Simulation summary

Crystal  Symmetry  Functional  Bulk modulus K [GPa]
Sr₂Rh₄InGe₃  P4̄m2  DFT (r2SCAN)  113
MgZnTe₂  Pna2₁  r2SCAN+rVV10  45
Ba₂SrSnS₄  Imma  r2SCAN+rVV10  52
V4MoRu  P4/mmm  DFT (r2SCAN)  237